Within ωB97M-V//PBE0-D3(BJ), the gas-phase reaction [ZnMe(NEtMe)]2 → 2 ZnMe(NEtMe) (remark: not checked against measurements) is found to have a Δ_rG (500 K, 1 bar) of 26 kJ mol⁻¹ and a Δ_rG (700 K, 1 bar) of -16 kJ mol⁻¹.
Within ωB97M-V//PBE0-D3(BJ), the gas-phase reaction Hf(OMe)4(NHMe2) → Hf(OMe)4 + HNMe2 (remark: not checked against measurements) is found to have a Δ_rG (500 K, 1 bar) of -4 kJ mol⁻¹ and a Δ_rG (700 K, 1 bar) of -36 kJ mol⁻¹.
Within ωB97M-V//PBE0-D3(BJ), the gas-phase reaction Li(iPr-amd) + H2O → Li(OH) + HiPr-amd (iPr-amd: N,N'-diisopropylacetamidinato) (remark: not checked against measurements) is found to have a Δ_rG (500 K, 1 bar) of 24 kJ mol⁻¹ and a Δ_rG (700 K, 1 bar) of 20 kJ mol⁻¹.